Simulation summary

- Zn2SeS [R3m]: r2SCAN (remark: doubtful: the cell may not be fully relaxed) formation energy per atom -0.5 eV atom⁻¹
- monoclinic HgCd2SeTeS [C2]: r2SCAN+D3(BJ) formation energy per atom -0.5 eV atom⁻¹
- hexagonal AuSrAs [P-6m2]: PET-MAD-S 1.6 (machine-learned potential) formation energy per atom -1.0 eV atom⁻¹
- orthorhombic ZnAg2SiS2Se2 [Fmm2]: HSE06 formation energy per atom -0.5 eV atom⁻¹
- HfCdGa2 [P4/mmm]: HSE06 formation energy per atom -0.3 eV atom⁻¹
- LiScSSe [Cc]: PBEsol formation energy per atom -1.5 eV atom⁻¹
- rhombohedral HfMgSe3 [R-3]: PBEsol+SOC formation energy per atom -1.2 eV atom⁻¹
- tetragonal AgBSe2 [I-42d]: PBEsol formation energy per atom -0.1 eV atom⁻¹
- rhombohedral AuRb2H [R-3m]: PBEsol formation energy per atom -0.1 eV atom⁻¹
- orthorhombic AlGaPN [Pmm2]: TM (remark: doubtful: the cell isn't fully relaxed) formation energy per atom -0.5 eV atom⁻¹
- trigonal Ag2YCaGe2 [P-3m1]: PET-OMat-S (machine-learned potential) formation energy per atom -0.5 eV atom⁻¹
- hexagonal InCuHf [P63mc]: mBEEF formation energy per atom -0.2 eV atom⁻¹
- AgAuIn2Te4 [Fmm2]: r2SCAN formation energy per atom -0.3 eV atom⁻¹
- orthorhombic Ni2PtMo [Pmm2]: LDA (remark: doubtful: it includes the strain energy of another functional's geometry) formation energy per atom -0.1 eV atom⁻¹
- TaW4Ti [Cmm2]: MACE-MPA-0 (machine-learned potential) formation energy per atom 0.0 eV atom⁻¹
- monoclinic PbGeSi6 [Cm]: MACE-MPA-0 (machine-learned potential) formation energy per atom 0.2 eV atom⁻¹
- monoclinic SnAu4Pd [C2/m]: r2SCAN formation energy per atom -0.1 eV atom⁻¹
- tetragonal ordered Sr1.5Ca0.5HgGe [P-4m2]: MS-B86bl formation energy per atom -0.6 eV atom⁻¹
- monoclinic ZnCdMgTe2Se [C2]: HSE06 formation energy per atom -0.8 eV atom⁻¹
- orthorhombic Sn2Fe9Si [Immm]: LDA (remark: doubtful: it includes the strain energy of another functional's geometry) formation energy per atom -0.1 eV atom⁻¹
- ScRh2Si2 [I4/mmm]: vdW-DF2 formation energy per atom -0.8 eV atom⁻¹
- SrMgAu2Ga2 [P-3m1]: HSE06 formation energy per atom -0.6 eV atom⁻¹
- Sn5Ge2Si3 [R3m]: HSE06 (remark: doubtful: it includes the strain energy of another functional's geometry) formation energy per atom 0.2 eV atom⁻¹
- tetragonal GaCuW4 [I422]: MACE-MPA-0 (machine-learned potential) formation energy per atom 0.2 eV atom⁻¹
- tetragonal ordered Cd0.2Mg0.8S0.2Se0.8 [I-4m2]: PBEsol formation energy per atom -1.1 eV atom⁻¹
- orthorhombic AlIn2As2N [Imm2]: r2SCAN formation energy per atom -0.3 eV atom⁻¹
- hexagonal RuTiGe [P63/mmc]: PET-OMAD-S (machine-learned potential) formation energy per atom -0.5 eV atom⁻¹
- trigonal NbSnHf2Se8 [P3m1]: MACE-MPA-0 (machine-learned potential) (remark: doubtful: it includes the strain energy of another functional's geometry) formation energy per atom -0.9 eV atom⁻¹
- SrCo2GeP [I4mm]: r2SCAN formation energy per atom -0.6 eV atom⁻¹
- orthorhombic Al2TiMg5 [C222]: MACE-MPA-0 (machine-learned potential) formation energy per atom 0.0 eV atom⁻¹
- cubic ordered Zr0.5Ti0.5Zn2 [F-43m]: PET-OMat-S (machine-learned potential) formation energy per atom -0.3 eV atom⁻¹
- rhombohedral Sn2SiSe6 [R-3]: r2SCAN+rVV10 (remark: doubtful: it includes the strain energy of another functional's geometry) formation energy per atom -0.4 eV atom⁻¹